Q: What does HSE06 ΔSCF on r2SCAN+rVV10 geometries give for an I atom (in a molecule with no bond to the surface; bonded to 5 F) of intact adsorbed IF5 on α-cristobalite SiO2(101) with 4.9 single silanols per nm² (coverage 0.61 per nm²) (remark: not checked against measurements)?
A: The EB(I 3d5/2) − EB(I 3d5/2 of I bonded to 5 F in gas-phase IF5) is -1.03 eV.

Q: What does HSE06 ΔSCF on r2SCAN+rVV10 geometries give for an I atom (bonded to Si, and to Hf of the surface; accepting an H bond from O) of intact adsorbed SiI4 on am-HfO2 with a surface OH concentration of 6.7 per nm² (surface coverage 0.84 nm⁻²) (remark: not checked against measurements; one small patch, and a learned potential made the glass; at best metastable, as a reacted form is lower)?
A: The ΔBE(I 3d5/2) vs. I bonded to Si in SiI4(g) is -3.18 eV.

Q: What does r2SCAN ΔSCF on r2SCAN+rVV10 geometries give for an I atom (bonded to Hf, and to 2 Zr of the surface) of intact adsorbed HfI4 on bare monoclinic ZrO2(-111) (coverage 0.75 per nm²) (remark: not checked against measurements)?
A: The ΔBE(I 3d5/2) vs. I bonded to Hf in HfI4(g) is -1.84 eV, the I 3d5/2 BE shift, initial-state part (reference: I bonded to Hf in gas-phase HfI4) is -0.63 eV and the final-state component ΔE_final of the I 3d5/2 shift from I bonded to Hf in HfI4 gas is -1.21 eV.

Task: estimate the HSE06 ΔSCF on r2SCAN+rVV10 geometries result for an I atom (bonded to Ga of the surface) of reacted SiH2I2 (split into H2ISi (on As) and I (on Ga)) on pristine GaAs (110) facet (surface coverage 0.74 nm⁻²) (remark: not checked against measurements; other products may be lower).
Answer: ΔBE(I 3d5/2) vs. I bonded to Si in SiH2I2(g) -2.77 eV

Task: estimate the PBEsol ΔSCF on r2SCAN+rVV10 geometries result for an I atom (in HI2OTi; bonded to Ti; accepting an H bond from O; one of 2 alike) of the adsorbed product of the step O-TiI3* + H2O → O-TiI2(OH)* + HI (earlier: TiI4 binds at O-H and loses I as HI) on hydroxylated anatase TiO2(001) at a terminal OH coverage of 4.7 nm⁻² (surface coverage 0.78 nm⁻²) (remark: not checked against measurements; the real surface's full reconstruction is left out; the product may have lower forms).
Answer: core-level I 3d5/2 binding-energy shift (relative to I bonded to Ti in gaseous titanium tetraiodide) -1.58 eV